At the r2SCAN+rVV10 level, ordered RbTa0.5Nb0.5O3 in Imm2 (remark: doubtful) shows a harmonic mean of the directional hole effective masses of 1.683 m₀.